A V_N^0 center (site 1 of 6) in Ga5InN6 (space group Cm) (36-atom host supercell) was studied in DFT (PBEsol) (remark: doubtful), where its net spin moment of the cell equals 0.330 μB and its largest spin moment on one atom equals 0.044 μB.
A substitutional B impurity at the Zn site in ScZnInO$_{4}$ (space group R3m, no. 160) (1-in-4 replacement) was studied in DFT-LDA (remark: doubtful), where its net spin moment of the cell equals 0.104 μB and its largest spin moment on one atom equals 0.028 μB.